Compound & Symmetry & System & Functional & Remark & Result & measured \\
\hline
TiSnS$_{4}$ & P$\bar{3}$m1, #164 & aluminum-for-titanium substitution (Al$_\text{Ti}$), dopant: Al, 12.5% & mBEEF & - & largest atomic spin magnetic moment 0.086 μB & - \\
RbAlSbH & R3m & (11-20) surface, 17.5 Å film & MACE-MPA-0 (machine-learned potential) & - & surface energy γ 0.37 J m-2 & - \\
TiNbMo$_{4}$Ru$_{2}$(11$\bar{2}$0) & R$\bar{3}$m, #166 & 6.6 Å thick layer & DFT-HSE06 & - & density of states within about 0.2 eV of the Fermi energy 0.766 states/eV per atom & - \\
WMo3P6As2 & Cm & Ge substituting for P (site 2 of 6), 1 in 18 & DFT-r2SCAN & - & energy of substitution 1.08 eV & - \\
rock-salt neptunium monoarsenide & - & - & DFT-r2SCAN & - & density of states within about 0.4 eV of the Fermi energy 1.447 states/eV per atom; spin polarisation of the electronic states near the Fermi level 88.00 %; largest atomic spin magnetic moment 3.548 μB & ordered moment 2.5 μB (for Np, 4.2 K) \\
YScCSe & P$\bar{3}$m1, #164 & - & DFT-HSE06 & - & density of states within about 0.4 eV of the Fermi energy 0.023 states/eV per atom & - \\
β2-Na2ThF6 & - & - & HISS & - & computed min. direct gap 10.31 eV & - \\
TaTi$_{3}$C$_{4}$ & Cmmm, #65 & neutral carbon self-interstitial (C$_\text{i}$), cell size N$_{atoms}$ = 32 & DFT-r2SCAN & - & density of states within about 0.4 eV of the Fermi energy 0.234 states/eV per atom & - \\
Mn$_{3}$Sb$_{2}$(10$\bar{1}$1) & R$\bar{3}$m, #166 & 4.5 Å thick layer & vdW-DF-cx+SOC & doubtful & vacuum work function 4.34 eV & - \\
Cu4Mg2TiSnS2Te6 & Cm & - & GAM & - & CBM effective mass 0.62 mₑ & - \\
Ti2Ir & I4/mmm & - & mBEEF & - & density of states within about 0.2 eV of the Fermi energy 0.401 states/eV per atom; ⟨v$_{F}$⟩ 4.521 10⁵ m/s & - \\
Bi$_{3}$InSe$_{6}$ & P2$_{1}$/m, #11 & - & DFT-PBEsol & - & E$_{form}$ -0.32 eV atom⁻¹ & - \\
BeHgS$_{2}$ & R3m, #160 & - & r2SCAN+D4 & - & directional harmonic mean hole mass ⟨1/m$_{h}$*⟩⁻¹ 0.411 mₑ & - \\
ScAlTaNbO$_{8}$ & Cm, #8 & - & DFT-r2SCAN & - & CBM effective mass 1.21 mₑ & - \\
PbCd2Se3 & C2/c & (010) surface, 12.3 Å film & TM & - & VBM depth below vacuum 4.80 eV & - \\
BaTl2O2 & R-3m & - & r2SCAN+D3(BJ) & - & C44 18.17 GPa; VRH Poisson's ratio 0.322 & - \\
ScAg3Zn2 & P63/mmc & (10-10) surface, 11.6 Å film & r2SCAN+D3(BJ)-ATM & - & vacuum work function 4.29 eV & - \\
Hf$_{2}$ZrNbN$_{4}$(11$\bar{2}$0) & R$\bar{3}$m, #166 & 7.9 Å thick layer & DFT-HSE06 & - & density of states within about 0.2 eV of the Fermi energy 0.370 states/eV per atom & - \\
Ti$_{4}$CuGaN$_{2}$ & P$\bar{6}$m2, #187 & gold-for-copper substitution (Au$_\text{Cu}$), 1-in-4 replacement & optB86b-vdW & - & density of states within about 0.4 eV of the Fermi energy 0.564 states/eV per atom & - \\
ZrCl (zirconium(I) chloride) & P$\bar{3}$m1, #164 & 2D sheet, layer count 3 & r2SCAN+SOC & - & vacuum work function 4.50 eV & - \\
RhCu4Zn5 & P4/mmm & (110) surface, 8.3 Å film & MACE-MPA-0 (machine-learned potential) & - & surface energy γ 1.08 J m-2 & - \\
LaNiSi2 & R-3m & - & PET-OMat-S (machine-learned potential) & - & average volume per atom 18.3 Å3/atom & - \\
CaPd$_{6}$Cu$_{6}$ & C2/m, #12 & - & BEEF-vdW & - & density of states within about 0.4 eV of the Fermi energy 0.348 states/eV per atom & - \\
Sr2Fe3O3S2 & Pbam & neutral O vacancy (6-fold site), 40-atom cell & DFT (LDA) & - & density of states within about 0.4 eV of the Fermi energy 0.633 states/eV per atom; spin polarisation of the electronic states near the Fermi level -50.96 %; total spin magnetic moment of the cell 41.2 μB; largest atomic spin magnetic moment 3.119 μB & - \\
Ga$_{2}$Te$_{5}$ (digallium pentatelluride) & I4/m, #87 & aluminum-for-gallium substitution (Al$_\text{Ga}$), 1-in-16 replacement & r2SCAN+rVV10 & - & energy of substitution -0.34 eV & - \\
LiAgC2 & P-6m2 & (11-20) surface, 5.6 Å film & DFT-r2SCAN & - & VBM depth below vacuum 5.96 eV & - \\
PtZnIn & - & film, in (110) orientation,, thickness: approx. 11 Å & MS0 & doubtful & density of states within about 0.2 eV of the Fermi energy 0.445 states/eV per atom & - \\
BaNbRhAs$_{2}$ & I$\bar{4}$m2, #119 & - & DFT-PBEsol & - & average volume per atom 21.9 Å3/atom & - \\
Mg$_{6}$InAl & P4/mmm, #123 & neutral indium vacancy (V$_\text{In}$), cell size N$_{atoms}$ = 32 & HLE17 & - & density of states within about 0.4 eV of the Fermi energy 0.399 states/eV per atom & - \\
Ag$_{2}$TeS & Cmc2$_{1}$, #36 & - & DFT-HSE06 & - & density of states within about 0.2 eV of the Fermi energy 0.031 states/eV per atom & - \\
SnPtS$_{2}$Te$_{2}$ & Imm2, #44 & - & r2SCAN+SOC & doubtful: it includes the strain energy of another functional's geometry & E$_{form}$ -0.33 eV atom⁻¹ & - \\
Lu$_{6}$PS$_{4}$ & Cmcm, #63 & - & DFT-r2SCAN & - & theoretical density 9.038 g/cm^3; mean nearest-neighbour distance 2.650 Å; lattice parameter a 3.739 Å; length of lattice vector b 12.35 Å; c 19.24 Å; mean P–neighbor distance (8 nearest neighbors) 2.901 Å & - \\